* Y₂WO₁₂Se₃ in P-1: DFT-r2SCAN occupation n_2p per O atom 4.9, occupied O 2p band centre relative to the VBM -2.70 eV
* Rb2PbPuO6 in R-3m: DFT-r2SCAN occupation n_4p per Rb atom 5.9, occupied Rb 4p band centre relative to the VBM -9.21 eV, occupation n_6s per Pb atom 1.4, occupied Pb 6s band centre relative to the VBM -6.42 eV, occupation n_6p per Pb atom 0.9, occupied Pb 6p band centre relative to the VBM -3.72 eV
* YBaS₂F in P4/mmm: r2SCAN+rVV10 occupation n_2p per F atom 5.6, occupied F 2p band centre relative to the VBM -5.36 eV
* C₈H₁₄CuN₄O₈ in P2₁/c: r2SCAN+rVV10 occupation n_3d per Cu atom 9.2, occupied Cu 3d band centre relative to the VBM -2.00 eV, occupation n_2p per C atom 2.6, occupied C 2p band centre relative to the VBM -5.45 eV, occupation n_2p per O atom 4.9, occupied O 2p band centre relative to the VBM -3.93 eV
* AuZr₂HfN in P4/mmm: DFT-r2SCAN occupation n_5d per Hf atom 2.8, occupied Hf 5d band center relative to the Fermi level -2.66 eV, occupation n_4d per Zr atom 2.9, occupied Zr 4d band center relative to the Fermi level -2.53 eV, occupation n_5d per Au atom 9.5, occupied Au 5d band center relative to the Fermi level -5.05 eV
* AlAgCa₂ in P2₁/m: DFT-r2SCAN occupation n_4d per Ag atom 9.8, occupied Ag 4d band center relative to the Fermi level -5.24 eV, occupation n_3p per Al atom 3.2, occupied Al 3p band center relative to the Fermi level -1.41 eV
* ordered SrPd₂Sn₀.₅Si₁.₅ in P-4m2: DFT-r2SCAN occupation n_4d per Pd atom 9.3, occupied Pd 4d band center relative to the Fermi level -3.69 eV, occupation n_5s per Sn atom 1.5, occupied Sn 5s band center relative to the Fermi level -7.62 eV, occupation n_5p per Sn atom 2.8, occupied Sn 5p band center relative to the Fermi level -3.19 eV
* Zn₇Ca₂F₁₈ in P-1: DFT-r2SCAN occupation n_3d per Zn atom 10, occupied Zn 3d band centre relative to the VBM -2.86 eV, occupation n_2p per F atom 5.8, occupied F 2p band centre relative to the VBM -2.55 eV